Computed values

r2SCAN run on NiPt3Si4 (Pm), (001) surface, no spin finished: surface energy per unit area = 1.48 J m⁻²
r2SCAN run on MgAu2GeS4 (I-42m) finished: ΔHf = -0.46 eV per atom
r2SCAN run on Zr3O (P6_3/mmc) finished: magnetization M = 0.00 μB per atom
r2SCAN run on Bi3GaMo2O12 (P-4) finished: magnetization M = 0.00 μB per atom
r2SCAN run on CrFePt2 (P4/mmm) finished: atomic volume = 14.2 Å³/atom
r2SCAN run on KHf4Nb2N9 (Cmcm) finished: mass density = 7.05 g/cm^3, ΔE vs. competing phases = 30 meV per atom, energy of cohesion = 6.63 eV per atom
r2SCAN run on Hf3InB4Bi (P3m1) finished: ΔHf = -0.72 eV per atom
r2SCAN+U run on Li2FeAlO4 (Pc), (011) surface (remark: may be polar) finished: surface energy per unit area = 1.46 J m⁻²